{"compound": "wolfram", "space_group": "#229", "system": "Zr solute substituting for W at the screw dislocation with Burgers vector 1/2⟨111⟩, dislocation with b = 1/2⟨111⟩ lying along ⟨111⟩, defect–image distance 8.2 Å along the line", "method": "PBEsol", "Zr nearest-neighbour distance at the dislocation core [angstrom]": 2.72, "Löwdin Q(Zr), core site [e]": -0.08, "separation between the most favourable binding site and the centre of the dislocation core [angstrom]": 1.5, "ΔV/V (Voronoi) of its most favorable site in the clean core [%]": 3.4}
{"compound": "hafnium metal", "space_group": "#194", "system": "Zr replacing Hf at the I2 fault, (0001) plane,", "method": "r²SCAN", "shortest interatomic distance from Zr at the site adjacent to the fault plane (closest site) [angstrom]": 3.157, "nearest-neighbor distance of Zr far from the fault [angstrom]": 3.136, "relaxation volume at a bulk-like site far from the fault plane [Å^3]": 1.1}